Computed values

Task: estimate the rSCAN result for orthorhombic PdPtCuHf [Pmmm] (remark: doubtful: it includes the strain energy of another functional's geometry).
Answer: formation energy -0.64 eV per atom

Task: estimate the rVV10 result for Hf2Se3Te [P3m1].
Answer: density of states within about 0.2 eV of the Fermi level 0.204 states/eV per atom, shear modulus (Hill average) 21.05 GPa, Young's modulus (Hill average) 52.12 GPa, elastic constant C11 94.93 GPa, elastic constant C12 19.33 GPa and elastic constant C13 12.54 GPa

Task: estimate the DFT-PBEsol result for monoclinic Y4ScInSb6 [Cm].
Answer: formation energy -0.66 eV per atom

Task: estimate the r²SCAN+rVV10 result for orthorhombic FeLiF4 [Cmmm] (+1.6% strain applied along the [100] axis).
Answer: volume 10.7 Å³ per atom

Q: What does PET-OMat-S (machine-learned potential) give for Ti5WCu2 [I4/mmm]?
A: The shear modulus (Hill average) is 34.41 GPa, the Young's modulus (Hill average) is 94.66 GPa, the elastic constant C11 is 204.9 GPa, the elastic constant C12 is 74.26 GPa, the elastic constant C13 is 107.2 GPa and the elastic constant C33 is 155.8 GPa.

Task: estimate the DFT-PBEsol result for monoclinic PbSnAg2Br6 [Cm] (+2% equibiaxial strain in (001)).
Answer: energy relative to the unstrained cell 1.693 meV/atom and mean in-plane stress, positive in tension 0.357 GPa

Q: What does optB88-vdW give for orthorhombic Sc2MgO4 [Cmce] (remark: doubtful: it includes the strain energy of another functional's geometry)?
A: The formation energy is -3.45 eV per atom.

Q: What does optPBE-vdW give for YZr2Al [P4/mmm]?
A: The lowest optical phonon at the zone centre (negative if imaginary) is 132.2 cm⁻¹.